## V_O plus 2 N replacing 2 neighboring O, near the a-Al₂O₃/a-In₃GaZn₂O₈ heterointerface, depth in a-Al₂O₃ = 0.4 Å, relative to interface 1
DFT-r2SCAN results
remark: one site in one model; the glass itself may hold the carrier; the same calculation in HSE06 missed its lab check
thermodynamic transition level ε(+1/0) relative to the valence band maximum of amorphous In₃GaZn₂O₈: 0.91 eV